Simulation summary

Calculations on the recoil ejection of SiCl(OH) from the surface of OH-terminated a-SiO2, reconstructed, then dosed with HCl at 1.4 nm⁻² (outward normal recoil of the entire SiCl(OH) group, E = 17.84 eV (2 Si-O bonds to the substrate, Si depth 2.65 Å from the topmost atom), 1.45 nm² lateral cell, 0 K, 1 trajectory, ejected fragment = kicked atoms + ligands carried along − any that split off) with r²SCAN molecular dynamics (remark: may be off, as the trajectory didn't conserve energy well; a learned potential made the glass) yield a backward pull on the departing fragment at 170.2 fs of 1.29 eV/Å.
With r²SCAN molecular dynamics, we obtain for the recoil ejection of HfCl from the surface of reconstructed clean m-HfO2(001) surface, subsequently with O exchanged for 2 Cl (2.8 per nm²) (Hf at z_top − 3.62 Å (z_top = highest atom), HfCl kicked as one unit along the outward normal with its shared ligands, bonded to the surface via 5 Hf-O, 1 Hf-Cl and 1 Cl-Hf, A = 1.06 nm², T = 0 K, 25.31 eV recoil, single trajectory, fragment = kicked atoms + ligands that went with them − any that came off) a backward pull on the departing fragment at 10.66 fs of 6.90 eV/Å, a backward pull on the departing fragment at 22.89 fs of 6.75 eV/Å, a backward pull on the departing fragment at 36.2 fs of 5.78 eV/Å, a backward pull on the departing fragment at 48.23 fs of 5.21 eV/Å, a backward pull on the departing fragment at 63.84 fs of 5.02 eV/Å and a backward pull on the departing fragment at 80.13 fs of 0.98 eV/Å.
With r²SCAN molecular dynamics, we obtain for the recoil ejection of SiCl3 from the surface of Si(111), with one H on each top Si atom, then modified (added HCl: 5.2 per nm²) (kick along the outward normal to the group SiCl3 as a whole, which has 1 Si-Si bond to the surface and whose Si lies 1.72 Å below the highest atom, 1.15 nm² cell at 0 K, one trajectory after a recoil of 6.102 eV, the departing fragment being the kicked atoms with any ligands that hung on them, less any that have broken away) a backward pull on the departing fragment at 18.39 fs of 1.37 eV/Å, a backward pull on the departing fragment at 35.99 fs of 1.75 eV/Å, a backward pull on the departing fragment at 55.79 fs of 1.91 eV/Å, a backward pull on the departing fragment at 77.79 fs of 1.96 eV/Å, a backward pull on the departing fragment at 104.19 fs of 1.91 eV/Å and a backward pull on the departing fragment at 137.19 fs of 1.81 eV/Å.
With r²SCAN molecular dynamics, we obtain for the recoil ejection of AlF from the surface of fluorinated α-Al2O3(0001), with 15.3 bridging F per nm², then modified (O replaced by 2 F: 0.7 per nm²) (outward normal recoil of the entire AlF group, E = 17.78 eV (3 Al-F bonds to the substrate, Al depth 1.63 Å from the topmost atom), 1.37 nm² lateral cell, 0 K, 1 trajectory, ejected fragment = kicked atoms + ligands carried along − any that split off) a backward pull on the departing fragment at 77.67 fs of 1.72 eV/Å and a backward pull on the departing fragment at 104.21 fs of 3.44 eV/Å.
With r²SCAN molecular dynamics, we obtain for the recoil ejection of WH from the surface of initially clean W(110) surface with H at a coverage of 7.1 × 10¹⁴ cm⁻² (single trajectory, E_recoil = 11.43 eV, whole-group kick of WH (shared ligands counted) outward along the normal, 10 W-W + 2 W-H + 2 H-W anchoring bonds, W depth 1.07 Å below the highest atom, 0.85 nm² cell at 0 K, departing fragment = kicked atoms + attached ligands − anything broken off) a backward pull on the departing fragment at 167.08 fs of 0.73 eV/Å, a backward pull on the departing fragment at 215.22 fs of 0.33 eV/Å and a backward pull on the departing fragment at 267.94 fs of 0.20 eV/Å.
With r²SCAN molecular dynamics, we obtain for the recoil ejection of GeH from the surface of Si0.5Ge0.5(100) with OH on each dimer's Si and H on its Ge, alternating sides along the row (kick along the outward normal to the group GeH as a whole, which has 1 Ge-Ge and 2 Ge-Si bonds to the surface and whose Ge lies 2.12 Å below the highest atom, 1.22 nm² cell at 0 K, one trajectory after a recoil of 8.166 eV, the departing fragment being the kicked atoms with any ligands that hung on them, less any that have broken away) a backward pull on the departing fragment at 144.74 fs of 0.31 eV/Å and a backward pull on the departing fragment at 182.16 fs of -0.89 eV/Å.